DFT results

Mg3WN4 (Pmn21, orthorhombic), C atom occupying a N lattice site, 4b (0.23, 0.68, 0.6); r2SCAN with HSE06 band edges; number of unpaired spins in charge state +1 2; number of unpaired spins in charge state 0 1; number of unpaired spins in charge state -1 0.00
ilmenite-type zinc metastannate, Al atom occupying a Sn lattice site; r2SCAN with HSE06 band edges (remark: further charges may be stable); number of unpaired spins in charge state 0 1; number of unpaired spins in charge state -1 0.00